With DD-RSH-CAM, we obtain for tungsten replacing lanthanum (W$_{La}$) in rhombohedral LaAlO$_3$ (space group R-3c) an E$_{ZPL}$ (hole capture, initial charge 0) of 4.48 eV, a Franck–Condon shift for hole capture at charge 0 of 2.13 eV, an average vibrational quantum for hole capture by a center of charge 0 of 45 meV, a lower-bound Huang-Rhys factor for capture of a hole by the defect with charge 0 of 46.8, a classical barrier ΔE$_b$ for non-radiative hole capture in the 0 charge state of 0.65 eV and a free-to-bound emission peak (radiative hole capture, initial q = 0) of 2.35 eV.
Calculations on copper replacing tantalum (Cu$_{Ta}$) in LiNbO3-type LiTaO$_3$ with hybrid DFT (HSE06) (remark: this method missed its lab check on levels) yield a ZPL energy for electron capture by the -2 charge state of 3.20 eV, a Franck–Condon shift for electron capture at charge -2 of 1.05 eV, an average phonon energy ⟨ħω⟩ for electron trapping at a defect of charge -2 of 86 meV, a Huang–Rhys factor S (lower bound, electron capture, q = -2) of 12.2, a classical electron capture barrier for charge state -2 of 1.10 eV and a free-to-bound emission peak (radiative electron capture, initial q = -2) of 2.15 eV.